Computed values

Within r2SCAN+rVV10, the reaction Si-C + HF → Si-F + H-C of one molecule with one Si-C bond in amorphous SiC:H dielectric whose H atomic fraction is 42% (represented by Si40C44H60) (one Si–C bond (1.9 Å, chosen for a low saddle-point energy), Si under attack 4-fold coordinated by C, leaving C 4-fold by Si at 86°, 121° and 122° to the bond) (remark: this method missed its lab check on reaction energies; the glass is a bond-switching model) is found to have a ΔGr (T = 25 °C, pi = 1 bar for every gas) of 0.68 eV, a ΔGr (T = 400 °C, pi = 1 bar for every gas) of 1.26 eV and a ΔGr (T = 900 °C, pi = 1 bar for every gas) of 2.01 eV. The reaction Si-CH3 + HCl → Si-Cl + CH4 of one molecule with one Si-CH3 bond in hydrogenated amorphous silicon carbonitride (SiCN:H) with 39% H (modelled as Si36N22C28H54) (at one 1.87 Å bond picked as typical, with the attacked Si bonded to 1 H and 3 C, and the leaving C to 3 H and 1 Si at angles of 105°, 113° and 114° to the bond) was studied in r2SCAN+rVV10 (remark: this method missed its lab check on reaction energies; the glass is a bond-switching model), where its Gibbs energy of reaction ΔrG (25 °C, by-product as a free gas, all partial pressures 1 bar) equals -1.14 eV, its Gibbs energy of reaction ΔrG (400 °C, by-product as a free gas, all partial pressures 1 bar) equals -1.11 eV and its Gibbs energy of reaction ΔrG (900 °C, by-product as a free gas, all partial pressures 1 bar) equals -1.04 eV. Within r2SCAN+rVV10, the reaction Si-CH3 + HF → Si-F + CH4 of one molecule with one Si-CH3 bond in Si27C18O45H54 supercell representing low-k OSG (SiCOH) with 2 terminal methyls per 3 Si (at one 1.83 Å Si–C linkage selected for a low-energy saddle point, target Si bonded to 3 O and 1 C, leaving C to 3 H and 1 Si, with Si–C–X angles of 109°, 110° and 113°) (remark: this method missed its lab check on reaction energies; the glass is a bond-switching model) is found to have a Gibbs energy of reaction ΔrG (25 °C, by-product as a free gas, all partial pressures 1 bar) of -1.54 eV, a Gibbs energy of reaction ΔrG (400 °C, by-product as a free gas, all partial pressures 1 bar) of -1.50 eV and a Gibbs energy of reaction ΔrG (900 °C, by-product as a free gas, all partial pressures 1 bar) of -1.42 eV. The reaction Si-H + CH3OH → Si-OCH3 + H2 of one molecule with one Si-H bond in amorphous SiN:H network in which H makes up 20% of the atoms (Si44N62H26 cell) (one 1.47 Å bond chosen for a low-energy saddle point, first coordination shell 1 H + 3 N around the attacked Si and 1 Si around the leaving H) was studied in r2SCAN+rVV10 (remark: this method missed its lab check on reaction energies; the glass is a bond-switching model), where its Gibbs energy of reaction ΔrG (25 °C, by-product as a free gas, all partial pressures 1 bar) equals -0.90 eV, its Gibbs energy of reaction ΔrG (400 °C, by-product as a free gas, all partial pressures 1 bar) equals -0.69 eV and its Gibbs energy of reaction ΔrG (900 °C, by-product as a free gas, all partial pressures 1 bar) equals -0.47 eV. Within r2SCAN+rVV10, the reaction Si-O + HCl → Si-Cl + H-O of one molecule with one Si-O bond in F-doped silicon oxide (SiOF) with 7 at.% F (amorphous Si36F8O68 model) (attack on the Si of an SiO4 unit at one 1.63 Å bond chosen for a low saddle point, leaving O shared by 2 Si with a bridging angle of 132°) (remark: this method missed its lab check on reaction energies; the glass is a bond-switching model) is found to have a ΔGr (T = 25 °C, pi = 1 bar for every gas) of 1.29 eV, a ΔGr (T = 400 °C, pi = 1 bar for every gas) of 1.86 eV and a ΔGr (T = 900 °C, pi = 1 bar for every gas) of 2.58 eV.